At the rVV10 level, NbMo5Pt2 (P-4m2, No. 115) shows a density of states within about 0.4 eV of the Fermi level of 1.066 states/eV per atom. According to HSEsol, Al_B in Ta5B2Ge (I4/mcm, No. 140) (x_Al = 12.5%) has a density of states within about 0.4 eV of the Fermi level of 0.268 states/eV per atom. According to DFT (PBEsol), Cl substituting for O (site 2 of 2) in 6H-BaFeO3 (P63/mmc) (1 in 18) (remark: doubtful: the cell isn't fully relaxed) has a density of states within about 0.4 eV of the Fermi level of 0.287 states/eV per atom, a spin polarisation near the Fermi level of -82.43 %, a net spin moment of the cell of 19 μB and a largest spin moment on one atom of 3.400 μB. According to r2SCAN meta-GGA, neutral Zn_Nb in Ti4Nb4Zn (I4/mmm, No. 139) (supercell of 27 atoms) has a density of states within about 0.4 eV of the Fermi level of 1.131 states/eV per atom. At the r2SCAN meta-GGA level, Au_Al (site 1 of 3) in orthorhombic MnAl6 (site fraction 1/24) shows a density of states within about 0.4 eV of the Fermi level of 0.390 states/eV per atom. At the HSE06 hybrid DFT level, neutral N_i in Ti2WGe2 (P4/mbm, No. 127) (supercell of 30 atoms) shows a density of states within about 0.4 eV of the Fermi level of 0.394 states/eV per atom. According to r²SCAN+SOC, a neutral Cu-on-Pt antisite (next to 3 Au, 6 Cu and 3 Pt) in Pt3Au2Cu4 (C2/m) (36-atom cell) has a density of states within about 0.4 eV of the Fermi level of 0.418 states/eV per atom. At the DFT (PBEsol) level, L12 Fe3Pt (Pm-3m, No. 221) shows a density of states within about 0.4 eV of the Fermi level of 1.244 states/eV per atom, a spin polarisation near the Fermi level of -25.95 % and a largest spin moment on one atom of 2.620 μB. Measurements on it find an ordered moment of 2.7 μB (Cu3Au type, for Fe, 4.2 K, atomically ordered). At the HSE06+D3(BJ) level, a neutral Li interstitial in Sn4S4Se3Te (Pm) (24-atom cell) shows a density of states within about 0.4 eV of the Fermi level of 0.147 states/eV per atom. According to r2SCAN meta-GGA, Sb_Au in TiAu4 (C2/m, No. 12) (site fraction 1/24) has a density of states within about 0.4 eV of the Fermi level of 0.638 states/eV per atom. According to DFT (PBEsol), a neutral Al vacancy (8-fold site) in Co2AgAl3 (P4/mmm) (24-atom cell) has a density of states within about 0.4 eV of the Fermi level of 0.422 states/eV per atom. At the EV93 level, neutral O_i in Ca4Pd2N (I4/mmm, No. 139) (supercell of 35 atoms) shows a density of states within about 0.4 eV of the Fermi level of 0.332 states/eV per atom. At the WC level, La substituting for Y (13-fold site) in MgY2 (P4/mmm) (1 in 16) shows a density of states within about 0.4 eV of the Fermi level of 1.272 states/eV per atom. At the r²SCAN+rVV10 level, a neutral In vacancy (site 4 of 5) in Pd2Ni2AgIn5 (P3m1) (30-atom cell) shows a density of states within about 0.4 eV of the Fermi level of 0.430 states/eV per atom. According to DFT-LDA, Y3AuZn2 (P4/mmm, No. 123) has a density of states within about 0.4 eV of the Fermi level of 0.768 states/eV per atom. According to vdW-DF3-opt2, delta-Al3Ni2 has a density of states within about 0.4 eV of the Fermi level of 0.286 states/eV per atom.